{"compound": "an adlayer of CH3C on Mo(111)", "system": "1.2 nm² cell", "method": "r²SCAN+rVV10//rev-vdW-DF2", "remark": "a forced packing, past saturation", "average formation energy per adsorbate at a coverage of 11.6 nm⁻², relative to gas-phase CH4 and H2 [eV]": 2.21}